[r²SCAN] Co7InN2 [Fm-3m, no. 225], (2 1 0) surface: γ_surf = 1.70 J m-2
[r²SCAN] CuGaNb [Amm2, no. 38], (0 1 3) surface: γ_surf = 2.02 J m-2
[r²SCAN] Ba2O6TeZn [Fm-3m, no. 225], (3 1 1) surface: γ_surf = 1.18 J m-2
[r²SCAN] GeHf2P [P6_3/mmc, no. 194], (10-10) surface: γ_surf = 1.32 J m-2
[r²SCAN] Ca23CuHf4O32 [Cm], (22-1) surface (remark: may be polar): γ_surf = 1.27 J m-2
[r²SCAN] Cu8GaIn7S8Se8 [C2, no. 5], (1 0 0) surface: γ_surf = 0.46 J m-2
[r²SCAN] V4P3 [Cmcm], (010) surface: γ_surf = 1.68 J m-2
[r²SCAN] C2TlZr3 [P6_3/mmc, no. 194], (10-10) surface: γ_surf = 1.87 J m-2
[r2SCAN+rVV10] HfN2Ta [P4/mmm, no. 123], (1 0 0) surface: γ_surf = 2.43 J m-2
[r²SCAN] La17LuO36Sc6 [P1, no. 1], (-1 1 1) surface (remark: may be polar): γ_surf = 1.14 J m-2
[r²SCAN] Ta3MnFe8 [R3m], (11-20) surface: γ_surf = 2.82 J m-2
[r2SCAN+rVV10] RuTe7Se32 [P1], (011) surface: γ_surf = 0.22 J m-2
[r2SCAN+rVV10] arsenic(III) oxide [P2_1, no. 4], (0 0 1) surface: γ_surf = 0.15 J m-2
[r²SCAN] Cl7SeV3 [P3m1, no. 156], (10-12) surface (remark: may be polar): γ_surf = 0.19 J m-2
[r²SCAN] AlO5Ti2 [Cmcm, no. 63], (1 0 0) surface: γ_surf = 1.10 J m-2
[r2SCAN+rVV10] Hf4O [P2/m, no. 10], (0 0 1) surface: γ_surf = 1.90 J m-2
[r²SCAN] Sc3Zr4N8 [P-1], (1-12) surface: γ_surf = 1.34 J m-2
[r2SCAN+rVV10] CuKTe2Zn [I-4m2, no. 119], (1 0 1) surface (remark: may be polar): γ_surf = 0.41 J m-2
[r²SCAN] ordered Li2Mg0.5Hg0.5 [P2_1/m, no. 11], (1 1 -2) surface: γ_surf = 0.67 J m-2
[r²SCAN] BNb2Sn [P6_3/mmc, no. 194], (0001) surface: γ_surf = 1.85 J m-2
[r²SCAN] CdCu2SSnTe3 [Cm, no. 8], (0 2 1) surface (remark: may be polar): γ_surf = 0.35 J m-2
[r²SCAN] zinc telluride [F-43m, no. 216], (2 1 1) surface: γ_surf = 0.48 J m-2 [expt.: ZnTe (F-43m): surface energy = 0.56 J/m² ((110) face, fracture energy, fracture experiments)]
[r2SCAN+rVV10] scandium antimonide [Pm-3m, no. 221], (1 0 0) surface: γ_surf = 1.34 J m-2
[r2SCAN+rVV10] GdBiCr2O8 [I-4m2], (100) surface: γ_surf = 0.54 J m-2
[r²SCAN] NiSn2Zr6 [P-62m, no. 189], (11-21) surface, no spin: γ_surf = 1.66 J m-2
[r²SCAN] NaRbTe5 [Cm, no. 8], (0 0 1) surface: γ_surf = 0.16 J m-2
[r2SCAN+rVV10] Cu16Hg7OsS8Si8Te24 [Cm, no. 8], (1 1 -2) surface: γ_surf = 0.48 J m-2
[r²SCAN] Zr3GeSi [Cmmm], (310) surface: γ_surf = 2.15 J m-2
[r²SCAN] AgVOF4 [P21/c], (001) surface: γ_surf = 0.19 J m-2
[r2SCAN+rVV10] Ta5W2 [R-3m], (10-17) surface: γ_surf = 3.18 J m-2
[r²SCAN] Cs2GeO12Te3 [R-3m, no. 166], (21-31) surface (remark: may be polar): γ_surf = 1.11 J m-2
[r2SCAN+rVV10] D0a MoNi3, (1 0 0) surface, no spin: γ_surf = 2.85 J m-2